Simulation summary

crystal, symmetry, case, functional, remark, result, experiment
tetragonal Ga2AlP2As, "I-4m2, No. 119", "(100)-oriented surface, 7.8 Å thick layer", GGA-PBEsol, -, γ_surf 0.84 J m-2, -
Ge2TeSe, -, freestanding sheet, revPBE, -, IP 4.24 eV, -
trigonal MgGe2Br6, "P-3m1, No. 164", "indium atom occupying a germanium lattice site, 1 of 8 replaced", rVV10, "doubtful: the moment doesn't fit the electron count, so bands are partly filled on this k-mesh", total magnetization of the cell 0.556 μB; maximum atom-resolved spin moment 0.166 μB, -
monoclinic TaZrS4, "P2/m, No. 10", "neutral vacant tantalum site, cell size N_atoms = 24", DFT-LDA, -, electronic DOS in a window of about ±0.4 eV centered on the Fermi energy 0.237 states/eV per atom, -
BiSbSTe2, -, "neutral vacant sulfur site (next to 2 Bi and 4 Sb) in a sheet, cell size N_atoms = 20", GGA-PBEsol, -, z_max − z_min of the atomic positions 6.830 Å; mean radial shift ⟨Δr⟩ of the defect's first neighbours (negative if inward) -0.099 Å; displacement d_max of the most displaced host atom 0.170 Å, -
cubic LaIn3, "Pm-3m, No. 221", "(111)-oriented surface, 5.4 Å thick layer", DFT-LDA, -, electronic DOS in a window of about ±0.2 eV centered on the Fermi energy 0.544 states/eV per atom, -
β-HgS, -, "(110)-oriented surface, 10.4 Å thick layer", PET-MAD-S 1.6 (machine-learned potential), -, γ_surf 0.25 J m-2, -
face-centered cubic La, -, "(001)-oriented surface, 15.3 Å thick layer", GGA-PBEsol, -, mean nearest-neighbor separation 3.519 Å; film thickness (nucleus to nucleus) 12.32 Å; minimum nearest-neighbour distance 3.514 Å, -
monoclinic Ge3Si, "Cm, No. 8", -, r2SCAN meta-GGA, -, calculated bandgap energy 0.55 eV, -
Hf2Nb2CN3, Pm, "Ta substituting for Nb (next to 2 C and 4 N), 1 in 8", PET-OMat-S (machine-learned potential), -, substitution energy E_sub -0.08 eV, -
trigonal SnSiC2, "P3m1, No. 156", "indium atom occupying a tin lattice site (site 2 of 3), 1 of 12 replaced", r2SCAN meta-GGA, -, calculated largest eigenvalue gap in the neighborhood of the Fermi level 1.222 eV; calculated energy of the lowest unoccupied state relative to the highest occupied state 0.000 eV, -
monoclinic TaNbAl6, "C2/m, No. 12", "gallium atom occupying an aluminum lattice site (next to 8 Al, 2 Nb and 2 Ta), 1 of 18 replaced", GGA-PBEsol, -, "lattice constant a 9.372 Å; b 3.827 Å; unit-cell parameter c 7.656 Å; doped-site bond distance d_avg, averaged over the 12 nearest neighbours 2.818 Å; relative change in volume per atom 0.010 %", -
SnSiO4, -, "(010) film, about 9 Å thick ({100} on the underlying tetragonal axes), with S for the outermost O", GGA-PBEsol, -, E_vac − E_CBM 4.34 eV, -
rhombohedral LiBiO3, "R-3, No. 148", -, GGA-PBE, -, average electron effective mass 0.36 mₑ, -
galena (PbS), Fm-3m, "Cl substituting for S, 1 in 16", PET-OMAD-S (machine-learned potential), -, substitution energy E_sub -0.38 eV, -
TiMoN2, P63/mmc, -, PET-OMAD-S (machine-learned potential), -, atomic volume 9.6 Å^3/atom, -
orthorhombic Ga4AlBi5, "Imm2, No. 44", -, PET-OMat-S (machine-learned potential), without LO-TO splitting, maximum zone-center phonon frequency (no LO-TO splitting) 266 1/cm, -
rhombohedral Cd2SSe, "R3m, No. 160", "(11-20)-oriented surface, 4.2 Å thick layer", HSE06@PBE, -, IP 6.41 eV, -
BiTaN2S, P-6m2, "neutral Bi vacancy, 30-atom cell, from the pure elements", GGA-PBEsol, -, formation energy E_f 2.17 eV, -
SnGe3Se4, P21/m, "sheet, 2 layers", rev-vdW-DF2, -, energy of cleavage 0.42 J m-2, -
orthorhombic NiAuSn8, "C222, No. 21", "(010)-oriented surface, 17.1 Å thick layer", r2SCAN meta-GGA, -, E_vac − E_F 4.16 eV, -
orthorhombic SnGeSe2, "Pmc21, No. 26", "freestanding sheet, 2 ML", HSE06@PBE, -, calculated smallest direct gap 1.288 eV, -
BaPbZr2O6, P4/mmm, -, revPBE, -, atomic volume 15.1 Å^3/atom, -
orthorhombic TiTaGe2Si2, "F222, No. 22", -, r²SCAN+rVV10, -, electronic DOS in a window of about ±0.4 eV centered on the Fermi energy 0.274 states/eV per atom, -
rhombohedral Cr2Te3, "R-3, No. 148", "neutral vacant chromium site (7-fold site), cell size N_atoms = 30", DFT-LDA, -, electronic DOS in a window of about ±0.4 eV centered on the Fermi energy 0.579 states/eV per atom; spin polarization near the Fermi level -2.71 %; total magnetization of the cell 1.149 μB; maximum atom-resolved spin moment 2.515 μB, -
Ga2AsSb, -, "(11-20) film, about 8 Å thick ({110} on the underlying cubic axes), with P for the outermost As", GGA-PBEsol, -, mean nearest-neighbor separation 2.449 Å; z_max − z_min of the atomic positions 7.127 Å; substituent–host NN distance in the slab 2.346 Å, -
monoclinic InAlO3, "C2/m, No. 12", "(100)-oriented surface, 18.9 Å thick layer", GGA-PBEsol, -, mean nearest-neighbor separation 1.852 Å; film thickness (nucleus to nucleus) 16.77 Å; minimum nearest-neighbour distance 1.758 Å, -
monoclinic Ga4Se3S, "Cm, No. 8", "freestanding sheet, 4 ML", PBEsol+D3, -, average electron effective mass 0.15 mₑ, -
Suzuki-type Na6MnCl8, -, -, GGA-PBE, -, maximum atom-resolved spin moment 4.487 μB, -
trigonal Ir2AlSi2, "P-3m1, No. 164", "copper atom occupying an iridium lattice site, 8.33% Cu substitution", GGA-PBEsol, -, "lattice constant a 4.160 Å; unit-cell parameter c 4.899 Å; doped-site bond distance d_avg, averaged over the 8 nearest neighbours 2.595 Å; relative change in volume per atom 0.255 %", -
trigonal Mo4SSeTe6, "P3m1, No. 156", "neutral vacant molybdenum site (site 2 of 4), cell size N_atoms = 36", r²SCAN+rVV10, "doubtful: the moment doesn't fit the electron count, so bands are partly filled on this k-mesh", total magnetization of the cell 0.507 μB; maximum atom-resolved spin moment 0.049 μB, -
L1₁-ordered PtCu, -, -, GGA-PBE, -, lattice constant a 2.734 Å; unit-cell parameter c 12.98 Å; density ρ 15.34 g/cm3; mean nearest-neighbor separation 2.678 Å; minimum nearest-neighbour distance 2.678 Å, "a = 2.7, c = 12.9 Å (L1_1 (rhombohedral, ordered)); PtCu (rhombohedral mineral, R-3m): density = 15.63 g/cm³ (calculated from X-ray cell)"